Simulation summary

the aqueous conversion of [La(NH2OH)(OH)(H2O)6]²⁺ (square antiprismatic, singlet, ligand bound by 1 amine N, protonated at O on N) to [La(NH2O)(H2O)7]²⁺ (capped square antiprismatic, singlet, ligand bound by 1 O on N and 1 amine N) (balanced by liquid water; ligand, in any protonation state: hydroxylamine) was studied in LC-ωPBE-D3(BJ)/SMD//B3LYP-D4 with no outer waters (remark: not checked against measurements), where its ΔG° at 25 °C equals -0.4 kJ mol⁻¹. A Be–In defect pair (Be_{Ga}–In_{Ga}) in β-gallium sesquioxide (C2/m, no. 12) (charge +1, spin 1, on the Ga site with 4 O at a mean 1.84 Å and the Ga site with 6 O at a mean 2.00 Å, about C1 symmetry, nucleus: Ga with 6 O at 1.91 to 2.16 Å, 2.16 Å from the atom with the most spin) was studied in HSE06 hybrid DFT (remark: the isotropic part lacks core polarization), where its isotropic hf interaction constant a of ⁶⁹Ga equals -17.1 MHz and its b(⁶⁹Ga) (axial hf term, A∥ = a + 2b) equals -0.31 MHz. Within ωB97M-V/SMD//B3LYP-D4 with no outer waters, [Sc(C3H2O4)2(H2O)2]⁻(aq) (octahedral, singlet, ligand bound by 4 carboxyl O; ligand, in any protonation state: malonate) is found to have a lowest Sc–O(carboxyl) Wiberg bond index of 0.46, a largest Wiberg index of the Sc–O bonds to carboxyl donor atoms of 0.51, a Sc–Ow Wiberg bond index (min) of 0.31 and a highest WBI among the Sc–H2O bonds of 0.32. wurtzite AlN alloyed with Mg and Ti at 8.33% and 8.33% of the cation sites, respectively ((0001) film at +2% biaxial strain, one quasi-random Al40Mg4Ti4N48 cell, uniform polarization reversal through the layered hexagonal structure) was studied in HSE06 on r2SCAN+rVV10 geometries (remark: not checked against measurements), where its ferroelectric switching energy barrier equals 182.3 meV per formula unit. A B–Ti defect pair (B_{Si}–Ti_{Hf}) in hafnon (hafnium(IV) silicate) (charge 0, spin 1/2, about Cs symmetry, nucleus: Ti with 8 O at 1.98 to 2.28 Å, part of the defect, 2.03 Å from the atom with the most spin) was studied in HSE06 hybrid DFT (remark: not checked against measurements; a lower, rearranged state exists), where its CQ(⁴⁷Ti) equals 32.2 MHz and its asymmetry of the EFG tensor equals 0.65. Within transition-state theory with Eckart tunneling on r2SCAN-D4//ωB97X-D3(BJ), the gas-phase reaction CoCp2 + Si(OCH3)(OSiH3)3 → Co(CH3O)Cp + Si(OSiH3)3(cyclo[CHCHCHCHCH]) (second reactant: a molecular model of a methoxy group; surface modeled: silica) (remark: not checked against measurements; another of the model's groups binds in the highest saddle, which may lie too low; needs a change of spin, so may be far slower; another path, which needs no crossing of spins, may set the rate) is found to have a common logarithm of the quartet-path rate coefficient (cm³ molec⁻¹ s⁻¹) in the high-pressure limit (HPL) at 100 °C of -40.0, a common logarithm of the quartet-path rate coefficient (cm³ molec⁻¹ s⁻¹) in the high-pressure limit (HPL) at 200 °C of -35.0, a common logarithm of the quartet-path rate coefficient (cm³ molec⁻¹ s⁻¹) in the high-pressure limit (HPL) at 300 °C of -31.7 and a common logarithm of the quartet-path rate coefficient (cm³ molec⁻¹ s⁻¹) in the high-pressure limit (HPL) at 400 °C of -29.4. C on the Sb site in Al2SbAs (P-4m2, no. 115) (an ordered alloy) was studied in HSE06 hybrid DFT (remark: not checked against measurements), where its q_max (stable charge states) equals 0.00 e and its lower end of the stable charge-state range equals -1 e. interstitial H in amorphous In-W oxide (In:W = 5:1) (charge +1, as a hydroxyl whose O is bonded to In at 2.21 Å, In at 2.23 Å, In at 2.24 Å, with the next O 1.57 Å from H) was studied in r2SCAN meta-GGA (remark: a learned potential made the glass; this method's wavenumbers just missed their lab check), where its harmonic O–H bond-stretching wavenumber equals 3064 1/cm, its r(O–H) equals 0.996 Å and its q_Bader(H) equals 0.61 e. Within r2SCAN+rVV10, the ligand transfer F* + B(CH3)3 → CH3* + BF(CH3)2, which hands CH3 to a top Si atom (originally bonded to 3 O and 1 F) on amorphous SiO2 (4.1 F nm⁻²) (1.45 nm² cell) (remark: this method missed its lab check on barriers; one patch of a glass that a learned potential made; the surface is metastable, as it has a lower form) is found to have an activation energy Ea, referenced to the adsorbed state of 1.99 eV, a transition-state energy relative to the separated reactants of 1.52 eV, an ETS − E_products(ads) of 2.17 eV and an overall barrier including desorption (largest rise from any state to a later one) of 1.99 eV. Within r2SCAN+rVV10, the band of the in-plane vibration of H bonded to three Ru (mixed with the bend of NH bonded to three Ru; 2 modes per cell) at the reacting site after the step NH2* → NH* + H* (earlier: NH2 is adsorbed alone) on clean Ru(0001) surface (1.0 nm² cell) (remark: such values missed their lab check in r2SCAN+rVV10; the product may have lower forms) is found to have an intensity-weighted harmonic frequency ΣI_iω_i/ΣI_i of 732 1/cm and a harmonic frequency with H replaced by D of 517 1/cm. Within r2SCAN meta-GGA, Nb on the Cd site in zincblende cadmium(II) telluride (F-43m, no. 216) (net spin 1 μB at charge +2 and 2 μB at charge +1) (remark: one charge would lose its carrier to a band; such values missed their lab check) is found to have an E(q = +2, Req of q = +1) − E(q = +2, Req of q = +2) of 0.21 eV, a Huang–Rhys factor S for relaxation in charge state +2 from the geometry of charge state +1 of 14, an effective vibrational energy ħΩ of the charge +2 state along the +2/+1 configuration coordinate of 14 meV, an E(q = +1, Req of q = +2) − E(q = +1, Req of q = +1) of 0.22 eV, a Huang–Rhys factor S for relaxation in charge state +1 from the geometry of charge state +2 of 15 and an effective vibrational energy ħΩ of the charge +1 state along the +2/+1 configuration coordinate of 15 meV. Within r2SCAN+rVV10, polar o-ZrO2 with 6.25% of the cations replaced by Sn ((001) film at +2% biaxial strain, one quasi-random Zr30Sn2O64 cell, uniform polarization reversal through the tetragonal structure) (remark: this method missed its lab check; the tetragonal structure is no minimum here, so the path may pass by others; real films switch at far lower fields) is found to have an Ec,int from the path's maximum slope, forward direction of 8.1 MV/cm and an intrinsic Ec from the steepest slope of the path (backward) of 8.4 MV/cm. Within r2SCAN+rVV10, a C atom (in C2H4; bonded to 2 H and C, and to Rh of the surface; one of 2 alike) of the adsorbed product of the step Et* → CH2=CH2* + H* (earlier: Et is adsorbed alone) on clean Rh(111) surface (coverage 1.01 per nm²) (remark: the product may have lower forms) is found to have a bond distance R(C–H) of 1.09 Å, a C-C bond distance of 1.41 Å, an adsorbate–substrate bond distance d(C–Rh) of 2.15 Å and a vertical distance above the highest heavy atom of the adsorbate-free surface of 2.3 Å. Within ωB97M-V/SMD//B3LYP-D4, aqueous-phase Ge-O bond scission by H3PO4 in the SiGe oxide model cluster GeF3-OSiH3 (3 further explicit waters, etchant at 1 mol/L, an alternative to the lowest path found, associative path) (remark: this method missed its lab check; rough, as a constrained structure stands in for a saddle) is found to have a Δ‡G at 25 °C (greatest increase from the reactants or any preceding local minimum) of 53.6 kJ mol⁻¹. Within r2SCAN+rVV10//rev-vdW-DF2, the surface reaction Al(N(CH3)2)2F(ads) → Al(N(CH3)2)F(ads) + N(CH3)2(ads) on Ni2Al3(10-11) with Al termination (remark: this method puts whole depositions too far uphill) is found to have a ΔE of reaction with adsorbates at infinite separation of 0.28 eV. Diffusion of interstitial Cu in iridium monosilicide (IrSi) (Pnma, no. 62) (axes b < a < c) was studied in PBEsol on r2SCAN geometries (remark: not checked against measurements), where its Em along [010] equals 1.01 eV, its activation energy for migration within the (100) plane equals 1.58 eV, its migration barrier in all three dimensions equals 1.58 eV and its solution energy at the highest saddle point, relative to bulk Cu equals 2.60 eV. A Zn atom (bonded to 4 O; 3.65 Å from the defect) at interstitial H (charge -1; as a hydroxyl; nearest metals Zn at 2.5 Å, Zn at 2.5 Å, In at 2.7 Å, In at 2.9 Å and Zn at 3.0 Å) in amorphous indium zinc oxide with an atomic In:Zn ratio of 1:2 was studied in r2SCAN meta-GGA (remark: such values missed their lab check; a learned potential made the glass; it may ionize in a larger cell; metals trap two of the electrons, and in HSE06 such forms are almost never as stable as charge +1; includes a lasting rearrangement of the glass), where its ⁶⁷Zn quadrupole coupling C_Q (eQV_zz/h) equals 10.8 MHz and its asymmetry ηQ of the quadrupole coupling tensor equals 0.87. Within PBEsol on rescaled r2SCAN geometries, a suspended 0.64 nm diameter [001]-oriented nanowire of Cu3Al (Pmmn, no. 59) (with the a axis shorter than b, 12 atoms per repeat, as Al3Cu9) (remark: partly reconstructed from the ideal cut) is found to have a Fermi-level DOS per atom of 0.521 states/(eV atom). Within rev-vdW-DF2//r2SCAN+rVV10, the reaction Br* + H* → HBr(g) (recombinative desorption) at two top atoms that face each other across a trough (Ge-Br and Ge-H) on otherwise H-terminated Ge(110) (1.36 nm² cell) (remark: r2SCAN+rVV10 missed its lab check on barriers; no saddle was found) is found to have an E_act of 2.33 eV and an overall energy barrier including desorption (largest rise from any state to a later one) of 2.33 eV. the Si vacancy plus 3 H near the interface of SiO2 on Si0.75Ge0.25(001) pseudomorphic to Si (3.5 Å into the Si0.75Ge0.25 from interface 1) was studied in HSE06 hybrid DFT (remark: one site in one model; a nearby site is lower; a lower state of another sort isn't counted; not checked against measurements), where its Eb relative to 3 free H atoms (positive if bound), at fixed charge q = +1 equals 9.18 eV and its binding energy of 3 H atoms with respect to free atoms, positive for bound, Fermi level at the Si0.75Ge0.25 conduction-band edge equals 8.72 eV. Within HSE06 ΔSCF on r2SCAN+rVV10 geometries, an I atom (in HI2OTi; bonded to Ti; accepting an H bond from O; one of 2 alike) of the adsorbed product of the step O-TiI3* + H2O → O-TiI2(OH)* + HI (earlier: TiI4 binds at O-H and loses I as HI) on hydroxylated anatase TiO2(001) surface (4.7 terminal OH/nm²) (coverage 0.78 per nm²) (remark: its lab check passed, but had no case like this; the real surface's full reconstruction is left out; the product may have lower forms) is found to have an I 3d5/2 core ionization energy (relative to the vacuum level of the surface with no adsorbate, calibrated using one experimental peak) of 624.62 eV. Within r2SCAN+rVV10, the band of the Al-N stretch of NH2 bonded to Al and Hf (one mode per cell) at the reacting site after the step N-H* + Hf(NMe2)4 → N-Hf(NMe2)3* + HNMe2 on AlN(10-10), with one NH2 on each top Al and one H on each top N (0.9 nm² cell) (remark: noisy force constants; the product may have lower forms) is found to have a vibrational frequency in the harmonic approximation of 690 1/cm. Nb on the Al site in ScAl7N8 (Cm, no. 8) (an ordered alloy, on the 2a site with 4 N neighbours at a mean 1.91 Å) was studied in G0W0 from r2SCAN + r2SCAN relaxation energies (remark: less sure for a partly filled d or f shell; the host's gap may be too narrow; not converged with the cell's size; not checked against measurements), where its (2+/+) level relative to the valence band maximum equals 3.09 eV. Within rev-vdW-DF2, AlH(CH3)2 adsorbate on gamma-TiAl(110) (Al termination) precovered with Cl at 8.8 nm⁻² (1.37 nm² cell) (remark: the surface itself rearranges; the layer rearranges into a lower form than its reference; it may split as it lands; the layer has a lower arrangement that the search missed; the search may have missed a lower arrangement of the layer; may include a further rebuilding of the surface; the layer is metastable) is found to have a shortest H–Al bond length between adsorbate and surface of 1.69 Å, a length of the Al–C bond in the adsorbed state of 1.95 Å and a length of the Al–H bond in the adsorbed state of 1.74 Å. Within LC-ωPBE-D3(BJ)/SMD//B3LYP-D4, water-induced Ge–Si bond scission in aqueous GeH2(SiH3)-SiH3 (a molecular model of SiGe) (1 further explicit water, in pure water, direct path with no adduct) (remark: this method missed its lab check) is found to have a Gibbs free energy of association of the separated reactants into the reactant complex at 25 °C of 17.0 kJ mol⁻¹, an activation free energy with respect to the isolated reactants at 25 °C (Ge–Si scission with Ge–O formation and H transfer) of 222.7 kJ mol⁻¹ and a Gibbs energy ΔG of the post-reactive complex relative to the reactants at infinite separation (25 °C) of 33.8 kJ mol⁻¹. polar orthorhombic (Pca21) Hf0.75Zr0.25O2 with Ga on 12.5% of the cation sites and compensating vacancies on 3.12% of the O sites (stress-free, one quasi-random Hf21Zr7Ga4O62 cell, uniform polarization reversal with oxygen crossing the cation planes, through Pbcm) was studied in DFT-LDA (remark: the same calculation in r2SCAN+rVV10 missed its lab check; includes an atom's hop to another site; real films switch at far lower fields), where its Ec,int from the path's maximum slope, forward direction equals 18.0 MV/cm and its intrinsic Ec from the steepest slope of the path (backward) equals 14.2 MV/cm. Within r2SCAN+rVV10, one H2O molecule in amorphous MgSiO3 (at one cell's lowest site, centred 2.22 Å from the nearest atom of the undisturbed glass, closest contact H to O 1.68 Å, at rest) (remark: a learned potential made the glass; for the intact gas, which may also react with the glass) is found to have a 7th highest harmonic eigenfrequency of the guest with the glass immobilised of 390 1/cm, a 8th highest harmonic eigenfrequency of the guest with the glass immobilised of 280 1/cm and a 9th highest harmonic eigenfrequency of the guest with the glass immobilised of 150 1/cm. Within r2SCAN meta-GGA, interstitial W in MgAl2O4 spinel (Fd-3m) is found to have a Bader charge of the W atom in charge state -2 of -1.36 e. An O atom (bonded to 3 In and 1 Ga; 2.69 Å from the defect) at an O vacancy (charge 0; the missing O was bonded to 1 In, 2 Ga and 1 Zn; nearest metals In at 1.6 Å, Ga at 1.6 Å, Ga at 2.7 Å, Zn at 3.1 Å and Ga at 3.2 Å) in amorphous In-Ga-Zn oxide (In:Ga:Zn = 3:2:1) was studied in r2SCAN meta-GGA (remark: not checked against measurements; a learned potential made the glass; the structure isn't a minimum in HSE06; with the core hole its sign may differ), where its O 1s binding energy shift in the initial-state approximation, relative to the O mean in the pristine film equals 0.39 eV and its initial-state O 1s core-level shift (CLS) from the same atom's binding energy in the pristine structure equals -0.15 eV. Within rev-vdW-DF2, the band of the antisymmetric C-H stretch of CH3 bonded to O (4 modes per cell) at the reacting site after the step N-H* + Si(nPr)(OMe)3 → N-Si(nPr)(OMe)2* + MeOH on (0001) face of beta-Si3N4 carrying 6.0 NH2 sites and 6.0 NH sites per nm² (1.5 nm² cell) (remark: not checked against measurements; the product may have lower forms) is found to have an integrated IR absorption intensity per cell, polarised along the surface normal of 14 km/mol. the elementary step MoP(PF3)3* → Mo(PF3)3* + P* on β-Mo2N(001) (Mo/N termination) was studied in rev-vdW-DF2 (remark: this method puts whole depositions too far uphill), where its ΔE of reaction with adsorbates at infinite separation equals 0.12 eV. Within HSE06-D3(BJ) on r2SCAN+rVV10 geometries, a 4-layer stack of GaS in AbbA BccB CaaC BccB stacking (sites lettered from the bottom, anions in capitals) (remark: not checked against measurements) is found to have a ΔV (top vacuum − bottom vacuum) of -7.0 mV and an out-of-plane 2D polarization (positive upward) of -0.062 pC/m.